Computed values

vdW-DF3-opt1 run on Sr₃Zn₈Ga₃ in C2/m, neutral interstitial B (Bᵢ), 28-atom simulation cell finished: electronic density of states near the Fermi level (within about 0.4 eV) = 0.415 states/eV per atom
HSE run on Hf5Te4 in I4/m, Mo substituting for Hf (12-fold site), 10% Mo finished: electronic density of states near the Fermi level (within about 0.4 eV) = 0.381 states/eV per atom
HSE run on RhNi₃Al₄ in P4/mmm, substitutional Co impurity at the Ni site (Co(Ni)) (site 1 of 2), 1 out of 12 finished: electronic density of states near the Fermi level (within about 0.4 eV) = 0.339 states/eV per atom
r²SCAN run on Ti₆NiBi₂ in P31m, neutral interstitial O (Oᵢ), 27-atom simulation cell finished: electronic density of states near the Fermi level (within about 0.4 eV) = 0.830 states/eV per atom
GGA-PBEsol run on CrZn₄Ir₄ in Cm finished: electronic density of states near the Fermi level (within about 0.4 eV) = 0.674 states/eV per atom, spin polarisation in the vicinity of the Fermi level = 31.86 %, highest spin moment of any atom = 1.227 μB
r²SCAN run on MgHf₃Pd₁₂ in P4/mmm, substitutional Au impurity at the Pd site (Au(Pd)) (site 1 of 5), 1 out of 24 (remark: doubtful) finished: electronic density of states near the Fermi level (within about 0.4 eV) = 0.265 states/eV per atom
HSE12s run on Nb₃Si₂ in P4/mbm, substitutional Hf impurity at the Nb site (Hf(Nb)) (6-fold site), 1 out of 18 finished: electronic density of states near the Fermi level (within about 0.4 eV) = 0.432 states/eV per atom
r²SCAN run on Ca2PdNi3As4 in P-4m2, neutral Ca vacancy, 30-atom cell finished: electronic density of states near the Fermi level (within about 0.4 eV) = 0.578 states/eV per atom